HfZrO4 [Pc]
functional: SevenNet-0 (machine-learned potential)
ΔH_f: -3.46 eV per atom

HfCoNiSi2 [I-4m2]
functional: PET-OMat-S (machine-learned potential)
ΔH_f: -0.74 eV per atom

ZrAg5 [F-43m]
functional: PET-OMat-S (machine-learned potential)
ΔH_f: 0.07 eV per atom

InAuO [P4/mmm]
functional: PBEsol
ΔH_f: 0.01 eV per atom

Na3CuI4 [R-3m]
functional: PBE
ΔH_f: -1.00 eV per atom

WS2, freestanding sheet
functional: PET-OMat-S (machine-learned potential)
ΔH_f: -0.66 eV per atom

V2CO [R-3m]
functional: r²SCAN
remark: doubtful: it includes the strain energy of another functional's geometry
ΔH_f: -1.35 eV per atom

TaVO5 [I4mm]
functional: LDA
remark: doubtful: it includes the strain energy of another functional's geometry
ΔH_f: -2.66 eV per atom

Pt3RuGe2Si2 [Pm]
functional: MACE-MPA-0 (machine-learned potential)
ΔH_f: -0.57 eV per atom

LaAgSeTe [R3m]
functional: PET-OMat-S+D3(BJ) (machine-learned potential)
ΔH_f: -1.09 eV per atom

PbGeCSe [P3m1]
functional: rev-vdW-DF2
ΔH_f: 0.36 eV per atom

B3N2P [Imm2]
functional: PET-MAD-S 1.6 (machine-learned potential)
ΔH_f: -0.59 eV per atom

TaHf2WO8 [Cmm2]
functional: PBE
remark: doubtful: it includes the strain energy of another functional's geometry
ΔH_f: -2.76 eV per atom

Ti2AlRuO6 [R3]
functional: rSCAN
remark: doubtful: it includes the strain energy of another functional's geometry
ΔH_f: -2.74 eV per atom

Sn5Si2C3 [Cm]
functional: PBEsol
ΔH_f: 0.65 eV per atom

SnSiC2 [P3m1], P3m1 chemical order, 38% hetero-pairs
functional: PBE
ΔH_f: 0.41 eV per atom